DFT results

Within transition-state theory on optB88-vdW//r2SCAN+rVV10, the reaction RuO4 → RuO3* + O* at a full inhibitor layer of CF3COOH (bound by CF3COOH → C2O2F3* + ½ H2; 6.3 per nm²) on bare Ru(0001) (1.57 nm² cell, gas at 10 Pa) (remark: not checked against measurements; from a constrained structure, not a true saddle; the inhibitors move aside, over an unknown barrier; the rate leaves out the wait in a deeper state, so may be far too fast; the top may be a constrained point on the way into the layer; with estimated vibrations) is found to have a Arrhenius activation energy of the reaction from the adsorbed state (250 °C) of 3.04 eV, a log10 of the rate constant of the reaction from the adsorbed state in s⁻¹ (250 °C) of -17.2, a log10 of the reverse rate constant in s⁻¹ (250 °C) of -32.5 and a log10 of the reaction probability per collision (250 °C) of -30.6.

Within DFT-r2SCAN, wurtzite GaN with Mg on 25% of the cation sites and Nb on 12.5% of the cation sites (stress-free, one quasi-random Ga30Mg12Nb6N48 cell) (remark: the same calculation in r2SCAN+rVV10 missed its lab check) is found to have an optical permittivity perpendicular to c of 5.70 and an optical permittivity along c of 5.95.

A Ga atom (bonded to 4 O; 3.13 Å from the defect) at an O vacancy holding one H (charge +1; as H on metal; the missing O was bonded to 2 In and 2 Zn; nearest metals Zn at 1.7 Å, In at 2.5 Å, In at 2.7 Å, Zn at 2.8 Å and Ga at 3.1 Å) in amorphous oxide with a metal composition of In:Ga:Zn = 5:1:3 was studied in DFT-r2SCAN (remark: not checked against measurements; a learned potential made the glass; includes a lasting rearrangement of the glass; without the cell's charged background, about 0.2 eV higher per unit of positive charge; with the core hole its sign may differ), where its initial-state Ga 1s binding-energy shift (relative to its element's mean in the defect-free film) equals -0.38 eV and its initial-state Ga 1s binding-energy shift (relative to the same atom without the defect) equals -0.23 eV.

Within r2SCAN ΔSCF on r2SCAN+rVV10 geometries, an F atom (bonded to Si of the surface; accepting an H bond from O) of reacted SiF4 (split into CH3F3Si (with CH3 from the slab, with no bond to the surface) and F (on Si)) on α-cristobalite SiO2(101) with 2.4 OSiMe3 and 2.4 OH per nm² (coverage 0.61 per nm²) (remark: not checked against measurements; one of several forms of this termination; other products may be lower) is found to have a core-level F 1s binding-energy shift (relative to F bonded to Si in gaseous SiF4) of -2.91 eV, an initial-state part of the F 1s shift (relative to F bonded to Si in gaseous SiF4) of -1.10 eV and a final-state (screening) part of the F 1s shift (relative to F bonded to Si in gaseous SiF4) of -1.81 eV.

Within PBE0-D3(BJ)//ωB97X-D3(BJ), dissociative ionization of gas-phase AlFI by electron impact to give AlF⁺ + I + 2e⁻ (remark: not checked against measurements) is found to have a thermochemical threshold energy at 0 K of 11.23 eV.

Within DFT-r2SCAN, an O atom (bonded to 2 In and 2 Zn; 3.62 Å from the defect) at interstitial H (charge -1; as H on metal; nearest metals Ga at 1.6 Å, Zn at 2.0 Å, Ga at 2.7 Å, Ga at 2.8 Å and Zn at 3.0 Å) in a-InGaZnO4 (cooling rate 3 K/ps) (remark: such values missed their lab check; a learned potential made the glass; usually not the lowest form at this charge) is found to have a quadrupole coupling C_Q of ¹⁷O of -2.32 MHz and a field-gradient asymmetry η of 0.28.

the formation of the neutral complex [Hg(C2O4)(H2O)3] from [Hg(H2O)6]²⁺ and C2O4²⁻ with release of 3 H2O in aqueous solution (ligand, in any protonation state: oxalate) was studied in ωB97M-V/C-PCM//B3LYP-D4 with no outer waters (remark: the same calculation in ωB97M-V/SMD missed its lab check), where its log10 of the binding constant at 25 °C equals 20.0.

Within rev-vdW-DF2, Zn(N(CH3)2) adsorbed on Mo(110) is found to have a shortest bond from adsorbate Zn to surface Mo of 2.66 Å, a shortest bond from adsorbate N to surface Mo of 2.19 Å, a Zn-N bond length within the adsorbate of 2.11 Å and a C-N bond length within the adsorbate of 1.48 Å.

The H_i–H_i pair in 4H-carborundum (M_tot = 1 μ_B at q = -1, M_tot = 0 μ_B at q = -2) was studied in DFT-r2SCAN (remark: one charge is never the lowest (negative U); the pair isn't bound at some charges), where its mass-weighted displacement ΔQ between the charge states (-1/-2) equals 1.03 amu^½ Å and its largest displacement of an atom between the charge states (-1/-2) equals 0.19 Å.

Within HSE06-D3(BJ)//r2SCAN+rVV10, the reaction Al* + 3 F* + SiI4(g) → Al vacancy + AlF2I(g) + SiFI3(g) at a top Al atom (originally bonded to 3 F and 3 O) on fluorinated α-Al2O3(0001), with 10.2 F per nm² (in a rebuilt form of the surface, 1.37 nm² cell) (remark: r2SCAN+rVV10 missed its lab check on which materials etch; the starting site has a lower form; the surface has many rebuilt forms, and lower ones may exist) is found to have an overall reaction energy per atom removed of 4.38 eV.

The point defect W_Hf in m-hafnium dioxide (charge +1, spin 1/2, about C1 symmetry, nucleus: Hf with 7 O at 2.04 to 2.28 Å, 3.41 Å from the atom with the most spin) was studied in PBEsol on HSE06 geometries, where its net spin on the atom (in its Voronoi cell) equals 0.010 electrons.

The initial uptake of tricarbonyl(trimethylenemethane)ruthenium after the inhibitor acetic acid (100 Pa; a layer with a one-molecule gap in each cell wherever it stays) on adsorbate-free Ru(0001) compared to AlN(0001) with its top-layer Al atoms fully covered by NH2 and NH3 in a 3:1 ratio (precursor pressure at the surface 10 Pa) was studied in transition-state theory on r2SCAN+rVV10 (no better than guessing on published processes) (remark: this method missed its lab check on sticking probabilities; first steps on ideal surfaces, not a film's selectivity; this approach missed its lab check on selectivity; uptake on AlN may be too low; uptake on Ru(0001) is rough), where its log10 of the uptake rate on Ru(0001) over that on AlN (150 °C) equals -3.0, its log10 of the uptake rate on Ru(0001) over that on AlN (250 °C) equals -2.7 and its log10 of the uptake rate on Ru(0001) over that on AlN (350 °C) equals -2.5.

The substitutional Al-F pair (both on Cu sites) in cubic copper (Cu) [Fm-3m] (108-site supercell, 2.97 Å apart, on lattice sites 2.53 Å apart, sharing no host neighbours) was studied in DFT-r2SCAN, where its change in the relaxation volume on pairing equals 0.6 Å³, its largest displacement of a host atom equals 0.08 Å, its Bader charge of Al equals 1.68 e, its shortest Al-Cu distance equals 2.52 Å, its displacement of Al off the lattice site equals 0.02 Å and its Bader charge of F equals -0.76 e.

Within binary-encounter-Bethe (BEB) theory on Hartree-Fock orbitals with an ωB97M-V threshold, gaseous FeBr2(CO)2 (name: dibromodicarbonyliron) (remark: not checked against measurements; Hartree-Fock's electronic state may differ from DFT's) is found to have a peak total electron-impact ionization cross section of 15.4 Å² and an electron energy at the peak of the ionization cross section of 75 eV.

the aqueous conversion of [Sc(HO2)3(H2O)3] (distorted dodecahedral, singlet, ligand bound by 3 O and 2 OH, protonated at O and coordinated O ×2) to [Sc(HO2)3(H2O)2] (pentagonal bipyramidal, singlet, ligand bound by 3 O and 2 OH, protonated at O and coordinated O ×2) (balanced by liquid water; ligand, in any protonation state: peroxide) was studied in r2SCAN-D4/SMD//B3LYP-D4 with no outer waters (remark: not checked against measurements), where its standard Gibbs energy change at 25 °C equals 0.0 kJ/mol.

wurtzite Al0.75Sc0.25N with La on 16.7% of the cation sites ((0001) film at +1% biaxial strain, one quasi-random Al28Sc12La8N48 cell, lowest unconstrained path found for polarization reversal in 48 formula units) was studied in r2SCAN+rVV10 (remark: not checked against measurements), where its switching barrier equals 26.9 meV per formula unit.

O2 adsorbate on a clean NiSi(010) substrate, space group Pnma (No. 62, standard setting), b shortest (coverage 0.89 per nm², reacted: split into 2 × O (on Si), 1 O-O bond opened) was studied in RPBE (remark: not checked against measurements; the thin slab distorts; the surface is metastable, as it has a lower form; other products may be lower), where its reactive adsorption energy from the gas (negative if exothermic) equals -6.32 eV.

Within RPBE//rev-vdW-DF2, the elementary step Mo(NH2)Cl4* → Mo(NH2)Cl3* + Cl* on β-Mo2N(001) (Mo/N termination) (remark: this method puts whole depositions too far uphill) is found to have a reaction energy (each species adsorbed separately) of -0.51 eV.

the gas-phase dissociative ionization e⁻ + GeMe(OMe)3 → Ge(OMe)3 + CH3⁺ + 2 e⁻ was studied in ωB97M-V//ωB97X-D3(BJ) (remark: not checked against measurements), where its thermochemical threshold energy at 0 K equals 13.19 eV.

the polar Pca2₁ phase of HfO2 with 12.5 cat.% Yb and compensating vacancies on 3.12% of O sites (unstressed, one Hf28Yb4O62 SQS, uniform polarization inversion, SA-type oxygen displacement across the cation planes, Pbcm structure on the path) was studied in DFT-PBEsol (remark: not checked against measurements), where its switching barrier equals 177.9 meV per formula unit, its energy of the reversed state relative to the start, with the dopants left in place equals 16.7 meV per formula unit and its spontaneous polarization (half the charge switched along c) equals 69.8 μC/cm².

Within DFT-r2SCAN, charge-compensated wurtzite AlN with 2.08% of the cation sites and 2.08% of the N sites vacant (unstressed, Al47N47 simulation cell, polarization switching of 48 f.u. along the lowest unconstrained path identified) (remark: not checked against measurements) is found to have a switching barrier of 72.1 meV per formula unit.

Within PBEsol ΔSCF on r2SCAN+rVV10 geometries, a surface Al atom (bonded to 8 Ni and 6 Al, and to N of the adsorbate; 2.0 Å below the adsorbate-free surface's top heavy atom) beside adsorbed atomic N on clean (110)-oriented NiAl surface (surface coverage 1.08 nm⁻²) (remark: its lab check passed, but had no case like this; a bond of the surface opens) is found to have a core-level Al 2p3/2 binding-energy shift (relative to the substrate's own line) of 0.39 eV.

Within r2SCAN+rVV10, the reaction GaCH3(g) → GaCH3* (adsorption of a growth species) on clean Si(001)-2×1, with its top layer of Ge (A_cell = 2.36 nm²) (remark: its k-points omit Γ, so the gap may be too wide) is found to have a theoretical gap of the thin slab with its surface states (before adsorption) of 0.88 eV and a theoretical gap of the thin slab with its surface states (with the molecule adsorbed) of 0.82 eV.

The reaction Si-CH3 + H2O → Si-OH + CH4 of one molecule with one Si-CH3 bond in a-SiC:H (42 at.% H, Si40C44H60) (at the bond giving the lowest saddle point located) was studied in r2SCAN on r2SCAN+rVV10 geometries (remark: barely checked against measurements; the glass is a bond-switching model; probably about 0.2 eV too low, to judge by coupled cluster on molecules), where its activation barrier (from the molecule's lowest state beside the bond) equals 1.77 eV.